Computed values

* 4H-carborundum, As-O pair (As_{Si}–O_{i}), 4H polytype, charge 0, spin 1/2, on the quasi-cubic site of Si, about C1 symmetry, nucleus: C with 4 Si at 1.86 to 1.88 Å, 1.86 Å from the atom with the most spin: hybrid DFT (HSE06) (remark: this charge is never the stable one; probably depends on the cell's size; rough, as it's sensitive to the k-mesh) isotropic ¹³C hyperfine coupling a 46.9 MHz, axial ¹³C hyperfine coupling b (A∥ = a + 2b) 0.25 MHz